DFT results

Q: What does harmonic transition-state theory on r2SCAN+rVV10//rev-vdW-DF2 give for *CH2C(C)CH + *O → *CH2C(C)C + *OH on Ru(10-15) (remark: the same calculation in rev-vdW-DF2 missed its lab check on barriers)?
A: The base-10 logarithm of the per-site forward rate constant in s⁻¹ at 200 °C and unit coverages is -1.9, the base-10 logarithm of the per-site forward rate constant in s⁻¹ at 300 °C and unit coverages is 0.8, the base-10 logarithm of the per-site forward rate constant in s⁻¹ at 400 °C and unit coverages is 2.7 and the base-10 logarithm of the per-site reverse rate constant in s⁻¹ at 300 °C and unit coverages is 2.1.

Q: What does harmonic transition-state theory on optB88-vdW//rev-vdW-DF2 give for the reaction CH3C(CH2)N* + O* → CH3C(CH)N* + OH* on Mo(321) (remark: the same calculation in rev-vdW-DF2 missed its lab check on barriers)?
A: The base-10 logarithm of the per-site forward rate constant in s⁻¹ at 200 °C and unit coverages is 2.4, the base-10 logarithm of the per-site forward rate constant in s⁻¹ at 300 °C and unit coverages is 4.4, the base-10 logarithm of the per-site forward rate constant in s⁻¹ at 400 °C and unit coverages is 5.9 and the base-10 logarithm of the per-site reverse rate constant in s⁻¹ at 300 °C and unit coverages is 5.2.